Calculated properties

LiO (space group P4₂/mnm) (+1.6% uniaxial strain parallel to [100]) was studied in PBEsol, where its lowest zone-centre optic mode frequency (negative when imaginary) equals 116.6 cm-1.

Within SevenNet-l3i5 (machine-learned potential), Hf₂NiW (space group P4/mmm) is found to have a lowest zone-centre optic mode frequency (negative when imaginary) of 78.23 cm-1.

Within PBEsol, Ti₅W₄ (space group P-3m1) is found to have a lowest zone-centre optic mode frequency (negative when imaginary) of 52.67 cm-1, a phonon contribution to the basal-plane electrical resistivity at 300 K of 80.74 micro-ohm cm, a phonon resistivity ρph parallel to c at T = 300 K of 57.33 micro-ohm cm, a λ of 1.320 and an electronic mean free path ℓ at 300 K of 1.584 nm.

Within PBEsol, BrCl₅Cs₂Pb (space group I4mm) is found to have a lowest zone-centre optic mode frequency (negative when imaginary) of 34.53 cm-1.

Bi₂GaIn₅P₄ (space group P3m1) was studied in PBEsol, where its lowest zone-centre optic mode frequency (negative when imaginary) equals 15.07 cm-1.

Au₅Ta (space group C2/m) (at 9 GPa) was studied in PET-OMAD-S (machine-learned potential), where its lowest zone-centre optic mode frequency (negative when imaginary) equals 48.80 cm-1.

Within r²SCAN, Cl₆SnZr (space group R-3) (+0.8% uniaxial strain parallel to [0001]) is found to have a lowest zone-centre optic mode frequency (negative when imaginary) of 34.58 cm-1.

BrCaNSr (space group P6₃mc) (lattice fixed to that of SrCaNI) was studied in r2SCAN+D4, where its lowest zone-centre optic mode frequency (negative when imaginary) equals 36.32 cm-1, its average ε∞ equals 4.448, its orientationally averaged refractive index in the long-wavelength limit equals 2.109 and its optical anisotropy Δn (ne − no) equals -0.049.

Within rVV10, rock salt CdS ((110)-plane biaxial strain: -1%) is found to have a lowest zone-centre optic mode frequency (negative when imaginary) of 122.5 cm-1.

BrCaHO (space group P6₃mc) (lattice fixed to that of SrHOBr) was studied in PBEsol, where its lowest zone-centre optic mode frequency (negative when imaginary) equals 37.36 cm-1, its average ε∞ equals 3.108, its orientationally averaged refractive index in the long-wavelength limit equals 1.763 and its optical anisotropy Δn (ne − no) equals -0.017.

SrCaMg4Si2Sn2 (space group Amm2) was studied in PBEsol, where its lowest zone-centre optic mode frequency (negative when imaginary) equals 61.80 cm-1.

Within PBEsol, Ag₂LaSi₂Sr (space group P-3m1) is found to have a lowest zone-centre optic mode frequency (negative when imaginary) of 82.91 cm-1, a phonon contribution to the basal-plane electrical resistivity at 300 K of 27.23 micro-ohm cm, a phonon resistivity ρph parallel to c at T = 300 K of 258.7 micro-ohm cm, a λ of 0.303 and an electronic mean free path ℓ at 300 K of 7.140 nm.

Al₂CuRu₃ (space group P4/mmm) was studied in MACE-MPA-0 (machine-learned potential), where its lowest zone-centre optic mode frequency (negative when imaginary) equals 114.7 cm-1.

Within HSEsol, F₆PdSr (space group Fm-3m) is found to have a lowest zone-centre optic mode frequency (negative when imaginary) of -31.81 cm-1.

Within r²SCAN, MgS₃Te₂Zn₄ (space group Imm2) (+2% uniaxial strain parallel to [100]) is found to have a lowest zone-centre optic mode frequency (negative when imaginary) of 42.89 cm-1, an average ε∞ of 5.995 and an orientationally averaged refractive index in the long-wavelength limit of 2.448.

Within PBEsol, AlCuNbNi (space group P6₃mc) is found to have a lowest zone-centre optic mode frequency (negative when imaginary) of 124.8 cm-1, a phonon contribution to the basal-plane electrical resistivity at 300 K of 68.10 micro-ohm cm, a phonon resistivity ρph parallel to c at T = 300 K of 70.40 micro-ohm cm, a λ of 0.393 and an electronic mean free path ℓ at 300 K of 2.983 nm.

Within SevenNet-0 (machine-learned potential), FeLu₂Mn₃ (space group R-3m) is found to have a lowest zone-centre optic mode frequency (negative when imaginary) of 31.60 cm-1.

Within PBEsol, CsKSb2SSe3 (space group P1) (-1.5% biaxial strain in the (001) plane) is found to have a lowest zone-centre optic mode frequency (negative when imaginary) of 25.02 cm-1, an average ε∞ of 6.039 and an orientationally averaged refractive index in the long-wavelength limit of 2.458.

Within r²SCAN, Ca₂Pt₃Rh (space group R-3m) (under +4.5% shear between [1-100] and [0001]) is found to have a lowest zone-centre optic mode frequency (negative when imaginary) of 78.43 cm-1.

Within PBEsol, Nb₂ScSi₂ (space group P4/mbm) is found to have a lowest zone-centre optic mode frequency (negative when imaginary) of 159.3 cm-1, a phonon contribution to the basal-plane electrical resistivity at 300 K of 44.78 micro-ohm cm, a phonon resistivity ρph parallel to c at T = 300 K of 7.402 micro-ohm cm, a λ of 0.168 and an electronic mean free path ℓ at 300 K of 11.16 nm.

Within SevenNet-0 (machine-learned potential), TaIr3Al2 (space group P4/mmm) is found to have a lowest zone-centre optic mode frequency (negative when imaginary) of 61.34 cm-1.

Within PBEsol, AsCa₄Mg₂Sb₃ (space group Cm) (lattice fixed to that of Sr₄Mg₂Sb₃As) is found to have a lowest zone-centre optic mode frequency (negative when imaginary) of 58.97 cm-1.

La2Ru3Fe (space group R-3m) was studied in r²SCAN (remark: doubtful), where its lowest zone-centre optic mode frequency (negative when imaginary) equals 95.17 cm-1.

AlAs₂In₂N (space group P3m1) was studied in HSEsol, where its lowest zone-centre optic mode frequency (negative when imaginary) equals 40.08 cm-1.

Within PBEsol, Ir₂Si (space group Fm-3m) is found to have a lowest zone-centre optic mode frequency (negative when imaginary) of 160.2 cm-1, a λ of 0.506 and an electronic mean free path ℓ at 300 K of 7.511 nm.

Cd2Zn3Se3Te2 (space group R3m) (+0.5% biaxial strain in the (11-20) plane) was studied in PET-OMat-S (machine-learned potential), where its lowest zone-centre optic mode frequency (negative when imaginary) equals 12.55 cm-1.

Within PET-MAD-S 1.6 (machine-learned potential), AlCuPdRh (space group F-43m) (at 12 GPa) is found to have a lowest zone-centre optic mode frequency (negative when imaginary) of 202.5 cm-1.

Au₂S₂Se₂SiZn (space group C2) was studied in r²SCAN (remark: doubtful: this method may have relaxed the cell to another structure than the given one), where its lowest zone-centre optic mode frequency (negative when imaginary) equals 14.45 cm-1 and its average ε∞ equals 7.250.

Within r²SCAN, CuGeHgNaSSe₃ (space group P1) is found to have a lowest zone-centre optic mode frequency (negative when imaginary) of 30.13 cm-1.

Se₂Sn (space group I-42d) (ε = -4.5% along [110], all other strain components zero) was studied in PET-OMat-S (machine-learned potential), where its lowest zone-centre optic mode frequency (negative when imaginary) equals 36.01 cm-1.

Within r²SCAN, SrCdO2 (space group P3121) is found to have a lowest zone-centre optic mode frequency (negative when imaginary) of 15.98 cm-1, an average ε∞ of 3.949 and an orientationally averaged refractive index in the long-wavelength limit of 1.987.

As₄Ga₂SiZn (space group I-42m) (+2% biaxial strain parallel to (100), zero out-of-plane strain) was studied in PET-OMAD-S (machine-learned potential), where its lowest zone-centre optic mode frequency (negative when imaginary) equals 77.29 cm-1.